HSE06 run on orthorhombic Ga3PSb2 (Pmm2), Te_Sb center (site 3 of 3), sublattice concentration 1/8 (remark: doubtful) finished: substitution energy = 0.40 eV
r2SCAN run on rhombohedral CsYIn2Br6 (R3), Y_In (q = 0) center (site 2 of 2), simulation box of 30 atoms finished: calculated widest gap near the Fermi level = 2.037 eV, calculated gap between filled and empty levels = 0.400 eV
HSE06 run on trigonal Ba2MgSn6 (P-3m1), (10-10) face, t_film = 12.0 Å (remark: doubtful) finished: density of states within about 0.2 eV of the Fermi level = 0.309 states/eV per atom
rVV10 run on orthorhombic ordered MoS1.5Se0.5 (Pmc2_1), Se_S (q = 0) center (site 2 of 3), vs. pure elements, 24 atoms/cell finished: formation energy = 0.59 eV
vdW-DF-cx run on orthorhombic Sr2CuZn7 (C222), Ni_Zn center (site 4 of 5), sublattice concentration 1/21 finished: density of states within about 0.4 eV of the Fermi level = 0.512 states/eV per atom
HSE06 run on monoclinic Si5C7 (Pm), Sn_Si center (site 5 of 5), sublattice concentration 1/20 finished: calculated widest gap near the Fermi level = 1.372 eV, calculated gap between filled and empty levels = 1.372 eV
LDA run on monoclinic CsAuTe2Se (C2/c), (010) face, t_film = 13.2 Å finished: calculated band gap = 0.86 eV
optPBE-vdW run on cubic Ti4Co7Ge6 (Im-3m), Ta_Ti center, sublattice concentration 1/8 (remark: doubtful: it includes the strain energy of another functional's geometry) finished: substitution energy = 0.98 eV
MACE-MPA-0 (machine-learned potential) run on orthorhombic Sr2CaO3 (Fddd), Na_Ca center, sublattice concentration 1/4 finished: substitution energy = 3.50 eV
HSEsol run on InSbSe3, Pb_In center in a sheet, 14.3% Pb doping (remark: doubtful) finished: ionization energy = 5.54 eV
PBEsol run on Ti2Rh2CoCuAl2 (P-4m2), Ge substituting for Al, 1 in 8 finished: lattice constant a = 4.222 Å, lattice constant c = 5.990 Å, mean distance from the doped site to its 8 nearest neighbours = 2.598 Å, change in volume per atom = 0.068 %
PBEsol+D3(BJ) run on tetragonal AgCu2 (I4/mmm) finished: density of states within about 0.4 eV of the Fermi level = 0.289 states/eV per atom
DD-PBE0 run on monoclinic ordered In0.5Al0.5As0.375Sb0.625 (Cm), As_Al (q = 0) center (next to 1 As and 3 Sb), simulation box of 32 atoms finished: calculated widest gap near the Fermi level = 0.318 eV, calculated gap between filled and empty levels = 0.318 eV
SOGGA11 run on monoclinic TaWMo2S8 (Pm) finished: density of states within about 0.4 eV of the Fermi level = 0.251 states/eV per atom
WC run on CsIBr (Cm) (remark: doubtful: it includes the strain energy of another functional's geometry) finished: energy of mixing from CsBr2 and CsI2 in the C2/m structure = 6.514 meV/atom
r2SCAN-L run on HfSn4S3Se7 (P3m1), neutral H interstitial, 45-atom cell, from the pure elements (remark: doubtful: it includes the strain energy of another functional's geometry) finished: formation energy = 0.90 eV
HSE06 run on HfIn2 (Cmmm), (010) surface, 6.7 Å film finished: work function = 3.97 eV
r2SCAN run on In5Al2As7 (I-4m2), Ti substituting for In (site 3 of 3), 1 in 10 finished: lattice constant a = 4.206 Å, lattice constant c = 42.02 Å, mean distance from the doped site to its 4 nearest neighbours = 2.543 Å, change in volume per atom = -0.709 %
rev-vdW-DF2 run on Mg4ScSe5 (I4/mmm), (100) surface, 7.7 Å film (remark: doubtful) finished: work function = 3.74 eV
LDA run on orthorhombic Ca2MgCu4Si3 (C222) finished: density of states within about 0.4 eV of the Fermi level = 0.405 states/eV per atom
r2SCAN+D3(BJ) run on rhombohedral ordered W0.8Mo0.2S2 (R3m), P_S center (site 5 of 10), sublattice concentration 1/30 finished: lattice constant a = 3.176 Å, lattice constant c = 91.75 Å, mean distance from the doped site to its 3 nearest neighbours = 2.410 Å, change in volume per atom = -0.724 %
LDA run on Mo2S3Te (P2/m), neutral S vacancy (site 1 of 3), 24-atom cell finished: calculated gap between filled and empty levels = 0.000 eV
PBEsol run on triclinic HgTl4S2 (P-1) (remark: doubtful: it relaxed to a cell whose proportions differ from the given one's by over 8%) finished: calculated band gap = 0.00 eV
PET-OMat-S (machine-learned potential) run on trigonal SrRuFeO6 (P312) finished: shear modulus (Hill average) = 34.59 GPa, Young's modulus (Hill average) = 91.74 GPa, elastic constant C11 = 171.2 GPa, elastic constant C12 = 93.81 GPa, elastic constant C13 = 52.95 GPa, elastic constant C33 = 99.38 GPa
HSE06 run on rhombohedral Y3In3ZrTe8 (R-3m), As_Te center (6-fold site), 12.5% As doping finished: calculated gap between filled and empty levels = 0.000 eV
r2SCAN+rVV10 run on orthorhombic inverse perovskite Sr3SiO, Ge_Si center, sublattice concentration 1/8 (remark: doubtful: it includes the strain energy of another functional's geometry) finished: substitution energy = -0.55 eV
AM05 run on tetragonal Zr2CoPt3Si4 (P-4m2), V_Zr (q = 0) center, simulation box of 40 atoms (remark: doubtful) finished: net spin moment of the cell = 0.001 μB
r2SCAN run on La2Ag2Al3 (C2/m), Zn substituting for Al (5-fold site), 1 in 12 finished: substitution energy = 0.21 eV
PBEsol run on Ti4MoIr3 (I4/mmm), (100) surface, 6.6 Å film finished: density of states within about 0.2 eV of the Fermi level = 0.847 states/eV per atom
PBEsol run on trigonal SrMgAg2Zn2 (P-3m1), (11-20) face, t_film = 9.0 Å finished: surface energy = 0.93 J/m²
HISS+SOC run on orthorhombic RbTlAu2I4 (I222), (001) face, t_film = 8.7 Å (remark: doubtful: the result may owe much to the strain of another method's geometry) finished: ionization energy = 6.62 eV
HSE06+D3(BJ) run on triclinic ordered HfS0.2Se1.8 (P1), I_Se center (site 7 of 9), sublattice concentration 1/18 finished: calculated widest gap near the Fermi level = 1.150 eV, calculated gap between filled and empty levels = 0.000 eV